Relaxed structures from a DFT study of these cases:
- the reaction Si(OiPr)2* + iPrOH(g) → Si(OiPr)3* + H* (on O) at a top Si atom (originally bonded to 4 O) on amorphous SiO2 with 1.4 free OH per nm²
- a top Si atom (originally bonded to 4 O) carrying 2 OiPr (the surface has 2 H on its O atoms) on amorphous SiO2 with 1.4 free OH per nm²
- a top Si atom (originally bonded to 4 O) carrying 3 OiPr (the surface has 3 H on its O atoms) on amorphous SiO2 with 1.4 free OH per nm²

They can include metastable forms and reference structures, such as a clean host or a free molecule. Learned potentials proposed many of the starting structures, and made any amorphous part.

A slab (C9H32O61Si29), relaxed in r2SCAN+rVV10 with the first 34 atoms held:
131
Lattice="12.0481 0 0 -0.1842 12.0409 0 0 0 30" pbc="T T F"
H 6.495 8.504 6
H 1.397 2.37 6.221
H 5.891 4.253 6.189
H 11.44 11.547 6.235
O 0.269 11.591 6.618
O 0.771 2.226 6.933
O 8.161 3.645 7.092
H 10.633 4.226 7.212
Si 6.606 3.958 7.436
Si 6.571 8.685 7.449
Si 0.771 0.764 7.654
O 7.192 10.182 7.744
H 2.94 4.14 7.884
Si 9.444 3.98 8.027
O 5.941 2.668 8.148
O 7.549 7.546 8.092
O 5.076 8.57 8.086
O 2.237 0.405 8.21
O 6.488 5.182 8.481
O 9.145 0.083 8.704
O 11.695 0.874 8.784
O 9.067 5.368 8.81
O 3.884 10.753 8.875
O 9.703 2.679 8.951
Si 7.654 6.183 8.968
Si 7.948 10.878 9.001
Si 3.326 0.06 9.346
Si 10.2 1.178 9.301
Si 4.285 9.267 9.312
O 8.806 9.659 9.647
O 2.968 8.441 9.835
O 6.863 11.426 10.101
O 5.329 9.28 10.562
O 2.308 11.819 10.685
Si 3.056 4.29 9.372
O 3.121 5.881 9.546
O 4.468 1.136 9.635
Si 5.366 2.452 9.62
O 4.427 3.689 10.031
O 1.829 3.652 10.231
O 6.704 2.302 10.516
O 7.352 6.393 10.546
Si 2.886 7.043 10.618
O 10.341 1.052 10.885
O 1.442 6.885 11.291
Si 9.118 9.446 11.264
O 9.071 3.196 11.607
O 11.734 3.176 11.643
Si 1.288 3.353 11.74
O 4.117 7.101 11.678
O 10.555 10.031 11.691
Si 7.044 11.527 11.7
Si 7.662 2.453 11.772
O 9.006 7.904 11.764
Si 10.429 2.309 11.921
Si 5.035 8.42 11.94
Si 7.672 6.977 12.026
Si 1.969 0.292 12.149
O 7.97 10.278 12.077
O 8.123 0.852 12.207
O 1.944 1.936 12.238
O 6.446 7.922 12.505
O 0.293 11.784 12.494
O 11.343 6.005 12.632
H 10.752 6.763 12.558
O 5.729 11.798 12.591
O 1.533 4.673 12.695
Si 0.894 6.207 12.664
O 4.238 9.399 12.915
O 6.796 3.015 12.968
Si 11.217 10.725 13.021
O 7.859 5.828 13.15
O 2.83 11.716 13.225
O 10.317 1.665 13.367
O 1.342 7.247 13.837
O -0.071 9.553 13.848
Si 9.083 0.624 13.906
Si 3.547 10.439 13.931
O 9.976 11.373 13.893
Si 5.945 12.004 14.248
O 7.542 11.653 14.417
Si 7.031 2.655 14.543
Si 1.078 8.672 14.616
H 8.108 9.696 14.553
H 11.787 4.119 14.7
O 8.164 8.744 14.719
O 2.426 9.591 14.719
O 5.902 1.49 14.809
O 8.454 1.918 14.795
Si 7.589 5.599 14.765
O 4.775 11.049 14.85
O 6.977 4.124 15.197
H 6.836 7.585 15.172
O 6.537 6.668 15.346
O 9.05 5.697 15.455
H 8.781 8.619 15.461
C 11.653 3.706 15.702
H 1.831 5.345 15.662
H 0.175 2.778 15.772
H 10.597 3.462 15.824
O 0.642 8.357 16.126
H 0.233 7.485 16.3
O 11.448 5.967 16.594
C 0.087 4.692 16.747
C 1.571 4.973 16.654
H 2.134 4.056 16.834
Si 9.841 6.172 16.782
O 9.586 7.776 16.904
H 10.643 10.176 16.976
H 8.871 10.31 16.994
H 8.475 2.996 17.316
H 1.873 5.717 17.392
C 9.748 10.049 17.589
H 11.888 4.322 17.748
H 7.379 5.215 17.654
O 9.408 5.328 18.093
C 9.671 8.618 18.081
C 8.131 3.313 18.301
C 8.091 4.824 18.392
H 11.789 8.416 18.427
H 9.801 10.736 18.435
H 7.138 2.892 18.474
H 8.739 8.467 18.638
C 10.851 8.251 18.959
H 8.816 2.911 19.051
H 10.797 7.211 19.285
C 7.7 5.319 19.769
H 7.684 6.409 19.798
H 10.844 8.882 19.851
H 6.707 4.954 20.037
H 8.416 4.962 20.511

A slab (C9H32O61Si29), relaxed in r2SCAN+rVV10 with the first 34 atoms held:
131
Lattice="12.0481 0 0 -0.1842 12.0409 0 0 0 30" pbc="T T F"
H 6.495 8.504 6
H 1.397 2.37 6.221
H 5.891 4.253 6.189
H 11.44 11.547 6.235
O 0.269 11.591 6.618
O 0.771 2.226 6.933
O 8.161 3.645 7.092
H 10.633 4.226 7.212
Si 6.606 3.958 7.436
Si 6.571 8.685 7.449
Si 0.771 0.764 7.654
O 7.192 10.182 7.744
H 2.94 4.14 7.884
Si 9.444 3.98 8.027
O 5.941 2.668 8.148
O 7.549 7.546 8.092
O 5.076 8.57 8.086
O 2.237 0.405 8.21
O 6.488 5.182 8.481
O 9.145 0.083 8.704
O 11.695 0.874 8.784
O 9.067 5.368 8.81
O 3.884 10.753 8.875
O 9.703 2.679 8.951
Si 7.654 6.183 8.968
Si 7.948 10.878 9.001
Si 3.326 0.06 9.346
Si 10.2 1.178 9.301
Si 4.285 9.267 9.312
O 8.806 9.659 9.647
O 2.968 8.441 9.835
O 6.863 11.426 10.101
O 5.329 9.28 10.562
O 2.308 11.819 10.685
Si 3.05 4.287 9.372
O 3.111 5.878 9.548
O 4.471 1.134 9.637
Si 5.368 2.453 9.621
O 4.419 3.684 10.032
O 1.816 3.643 10.224
O 6.713 2.316 10.513
O 7.345 6.374 10.547
Si 2.879 7.043 10.619
O 10.372 1.068 10.884
O 1.436 6.868 11.296
Si 9.116 9.441 11.265
O 9.085 3.202 11.619
O 11.723 3.242 11.692
Si 1.302 3.356 11.745
O 4.106 7.103 11.68
O 8.977 7.908 11.737
O 10.551 10.034 11.693
Si 7.049 11.531 11.699
Si 7.669 2.456 11.773
Si 10.442 2.308 11.932
Si 5.032 8.419 11.94
Si 7.671 6.977 12.023
Si 1.964 0.282 12.15
O 7.972 10.284 12.079
O 8.136 0.858 12.196
O 1.923 1.928 12.233
H 10.908 5.426 12.311
O 6.435 7.908 12.508
O 0.29 11.778 12.491
O 5.736 11.813 12.59
O 1.594 4.668 12.691
Si 0.936 6.203 12.695
O 11.378 6.111 12.793
O 4.238 9.406 12.912
O 6.803 3.014 12.969
Si 11.219 10.712 13.024
O 7.863 5.82 13.144
O 2.829 11.717 13.226
O 10.333 1.661 13.374
O 1.39 7.251 13.847
Si 9.092 0.619 13.912
O -0.054 9.559 13.856
Si 3.551 10.442 13.934
O 9.982 11.37 13.9
Si 5.95 12.01 14.247
O 7.548 11.658 14.414
Si 7.04 2.657 14.545
H 8.095 9.702 14.543
Si 1.091 8.674 14.622
H 11.873 4.072 14.747
O 8.135 8.751 14.72
O 2.437 9.597 14.733
O 5.91 1.494 14.814
O 8.465 1.921 14.791
Si 7.597 5.6 14.76
O 4.782 11.054 14.847
O 6.983 4.125 15.196
H 6.841 7.587 15.166
O 6.546 6.668 15.342
H 8.779 8.62 15.437
O 9.058 5.685 15.45
H 1.858 5.343 15.726
H 10.627 3.461 15.839
C 11.691 3.688 15.752
H 0.199 2.756 15.871
O 0.652 8.351 16.13
H 0.239 7.48 16.298
O 11.456 5.964 16.594
C 1.581 4.984 16.719
C 0.097 4.698 16.788
Si 9.849 6.176 16.77
H 2.146 4.073 16.923
O 9.597 7.781 16.879
H 10.669 10.174 16.947
H 8.898 10.322 16.949
H 8.454 3.014 17.341
H 1.865 5.741 17.451
C 9.768 10.057 17.552
H 7.382 5.247 17.654
H 11.88 4.345 17.79
O 9.412 5.345 18.089
C 9.676 8.629 18.051
C 8.115 3.346 18.323
C 8.09 4.859 18.396
H 11.788 8.418 18.423
H 9.819 10.746 18.397
H 7.118 2.937 18.503
H 8.737 8.489 18.599
C 10.844 8.26 18.945
H 8.797 2.947 19.078
H 10.78 7.222 19.275
C 7.706 5.375 19.767
H 7.7 6.465 19.781
H 10.83 8.896 19.833
H 6.71 5.023 20.041
H 8.419 5.021 20.514

A slab (C9H32O61Si29), relaxed in r2SCAN+rVV10 with the first 34 atoms held:
131
Lattice="12.0481 0 0 -0.1842 12.0409 0 0 0 30" pbc="T T F"
H 6.495 8.504 6
H 1.397 2.37 6.221
H 5.891 4.253 6.189
H 11.44 11.547 6.235
O 0.269 11.591 6.618
O 0.771 2.226 6.933
O 8.161 3.645 7.092
H 10.633 4.226 7.212
Si 6.606 3.958 7.436
Si 6.571 8.685 7.449
Si 0.771 0.764 7.654
O 7.192 10.182 7.744
H 2.94 4.14 7.884
Si 9.444 3.98 8.027
O 5.941 2.668 8.148
O 7.549 7.546 8.092
O 5.076 8.57 8.086
O 2.237 0.405 8.21
O 6.488 5.182 8.481
O 9.145 0.083 8.704
O 11.695 0.874 8.784
O 9.067 5.368 8.81
O 3.884 10.753 8.875
O 9.703 2.679 8.951
Si 7.654 6.183 8.968
Si 7.948 10.878 9.001
Si 3.326 0.06 9.346
Si 10.2 1.178 9.301
Si 4.285 9.267 9.312
O 8.806 9.659 9.647
O 2.968 8.441 9.835
O 6.863 11.426 10.101
O 5.329 9.28 10.562
O 2.308 11.819 10.685
Si 3.039 4.287 9.374
O 4.472 1.135 9.633
Si 5.365 2.457 9.623
O 3.108 5.879 9.561
O 4.409 3.686 10.029
O 1.802 3.651 10.225
O 6.699 2.348 10.53
O 7.328 6.41 10.537
Si 2.87 7.046 10.625
O 10.382 1.071 10.883
O 1.436 6.872 11.317
Si 9.116 9.445 11.266
O 9.086 3.201 11.61
O 11.72 3.247 11.716
O 4.112 7.105 11.69
O 10.557 10.026 11.675
Si 7.054 11.532 11.702
Si 7.673 2.449 11.782
Si 1.299 3.359 11.753
O 8.963 7.915 11.784
Si 10.437 2.304 11.94
Si 5.018 8.453 11.945
Si 7.643 6.99 12.019
O 7.972 10.279 12.073
Si 1.967 0.287 12.15
O 8.132 0.856 12.172
O 1.93 1.932 12.225
H 10.956 5.378 12.399
O 6.416 7.934 12.53
O 0.292 11.783 12.473
O 5.736 11.789 12.592
O 1.606 4.671 12.694
Si 0.963 6.205 12.73
O 11.395 6.105 12.852
O 4.187 9.41 12.903
O 6.841 2.996 13.007
Si 11.231 10.71 13.004
O 7.752 5.83 13.148
H 4.846 5.913 13.195
O 2.822 11.725 13.237
O 10.316 1.657 13.378
O -0.034 9.54 13.803
Si 9.103 0.596 13.947
O 5.196 5.414 13.94
O 1.428 7.264 13.86
O 10.005 11.362 13.883
Si 3.541 10.455 13.953
Si 5.971 11.983 14.251
Si 6.731 5.517 14.433
O 7.564 11.646 14.395
Si 7.063 2.617 14.586
Si 1.093 8.689 14.633
H 10.379 6.78 14.715
O 5.922 1.46 14.823
O 8.486 1.889 14.843
O 2.437 9.608 14.764
O 4.793 11.031 14.848
O 6.997 4.093 15.23
O 6.999 6.689 15.485
O 10.445 6.908 15.67
H 9.699 7.476 15.947
H 4.32 8.077 15.992
H 11.848 7.781 16.112
O 0.602 8.361 16.12
H 9.855 10.248 16.06
O 8.408 8.277 16.935
H 8.702 4.995 17.01
H 4.538 5.808 16.959
Si 7.105 7.291 16.995
C 4.436 7.973 17.08
C 9.801 10.198 17.147
H 7.655 10.167 17.225
H 2.927 6.463 17.272
O 5.829 8.187 17.382
C 3.989 6.585 17.495
H 10.654 9.62 17.51
H 4.018 10.047 17.465
H 9.881 11.211 17.547
H 2.6 8.984 17.564
C 8.499 9.569 17.586
C 3.664 9.066 17.785
H 6.912 3.519 17.911
C 8.35 5.115 18.042
O 7.288 6.092 18.064
H 8.516 3.012 18.477
C 7.766 3.804 18.526
H 9.913 6.526 18.515
H 4.146 6.442 18.565
H 10.295 4.851 18.925
C 9.498 5.597 18.906
H 3.811 8.978 18.863
C 8.406 9.412 19.091
H 7.463 8.948 19.383
H 9.23 8.8 19.46
H 7.429 3.904 19.56
H 8.464 10.392 19.568
H 9.152 5.765 19.928
